Simulation summary

Ti2W2GeSi (P4mm, no. 99) | DFT-PBEsol | volume 15.6 Å³/atom
MgCdZn2Te4 (I-4, no. 82) | DFT-r2SCAN | volume 31.4 Å³/atom